Mg2Ta2O7 in P-1
functional: DFT-r2SCAN
pressure derivative of the band gap: 31.7 meV/GPa
calculated volume deformation potential of the band gap a_V: -3.73 eV
calculated logarithmic volume derivative of the minimum direct bandgap: -3.51 eV
hydrostatic bulk modulus: 118 GPa

Pd₁₄NbTi in P4/mmm
functional: DFT-r2SCAN
3d-projected electron count per Ti site in the occupied bands: 2.6
occupied Ti 3d band center relative to the Fermi level: -2.62 eV
4d-projected electron count per Nb site in the occupied bands: 3.9
occupied Nb 4d band center relative to the Fermi level: -3.30 eV
4d-projected electron count per Pd site in the occupied bands: 9.3
occupied Pd 4d band center relative to the Fermi level: -2.78 eV

PuLiRb₂F₆ in Fm3̄m
functional: r²SCAN+U
energy above the convex hull: 68 meV per atom
ρ: 5.41 g/cm^3

IrSc₂Si in P2₁/m
functional: DFT-r2SCAN
unscreened free-carrier plasma energy ħω_p: 3.22 eV
smallest principal Drude plasma energy ħω_p: 2.04 eV
energy of the lowest-lying plasmon: 15.43 eV
α_s (opaque sample): 48 %
luminous transmittance of a 10 nm thick film: 29 %
energy width ΔE of the hyperbolic window: 0.00 eV